{"compound": "Li₅NCl₂", "space_group": "R3̄m, #166", "system": "substitutional O impurity at the N site, 1/4 substitution", "method": "PBEsol", "substitution energy [eV]": -2.14}
{"compound": "ordered Sn₀.₁Ge₀.₉", "space_group": "R3m, #160", "system": "substitutional Ga impurity at the Sn site, 1/4 substitution", "method": "PBE", "remark": "doubtful: it includes the strain energy of another functional's geometry", "substitution energy [eV]": -0.32}